DFT results

- K2NiAs2 (Cmcm, no. 63): r2SCAN high-frequency dielectric constant 8.24
- barium azide (P21/m, no. 11): HSE06 high-frequency dielectric constant 2.84, frequency of the lowest-lying optic mode at the zone centre 45 cm-1, highest phonon frequency at Γ with the non-analytical term correction 2303 cm-1
- lanthanum oxybromide (P4/nmm, no. 129): r2SCAN high-frequency dielectric constant 4.30, minimum optical vibrational frequency 90 cm-1, maximum phonon frequency ω_max 528 cm-1
- KTaOCl4 (C2/m, no. 12): r2SCAN high-frequency dielectric constant 3.35, minimum optical vibrational frequency -96 cm-1, highest phonon frequency at Γ with the non-analytical term correction 722 cm-1, highest principal index of refraction 1.94, max. principal BEC of Ta 10.18 e
- AlVO2F4 (Pc, no. 7): r2SCAN high-frequency dielectric constant 3.31
- Na3Sm2(BO3)3 (Cm): r2SCAN high-frequency dielectric constant 3.01, frequency of the lowest-lying optic mode at the zone centre 45 cm-1, highest phonon frequency at Γ with the non-analytical term correction 1396 cm-1, mean infrared-active phonon frequency 70 cm-1
- Lu2(BO3)F3 (R32, no. 155): r2SCAN high-frequency dielectric constant 2.71, frequency of the lowest-lying optic mode at the zone centre 96 cm-1, highest phonon frequency at Γ with the non-analytical term correction 1321 cm-1
- Ti2O3(C2O4) (P-1, no. 2): r2SCAN high-frequency dielectric constant 4.61
- Cs2TlInF6 (Fm-3m): r2SCAN high-frequency dielectric constant 2.52, frequency of the lowest-lying optic mode at the zone centre -47 cm-1, highest phonon frequency at Γ with the non-analytical term correction 498 cm-1
- SrTiN2 (P4/nmm, no. 129): r2SCAN high-frequency dielectric constant 7.27
- Li4BN2(N3) (C2/m, no. 12): r2SCAN high-frequency dielectric constant 2.99, frequency of the lowest-lying optic mode at the zone centre -56 cm-1, highest phonon frequency at Γ with the non-analytical term correction 2210 cm-1
- Sr2PdTiO6 (P-62c): r2SCAN high-frequency dielectric constant 6.21, minimum optical vibrational frequency -53 cm-1, highest phonon frequency at Γ with the non-analytical term correction 817 cm-1, highest principal index of refraction 2.62, max. principal BEC of Ti 8.06 e